Au3RhTa2 (Pm)
functional: PET-OMat-S (machine-learned potential)
volume: 17 Å³/atom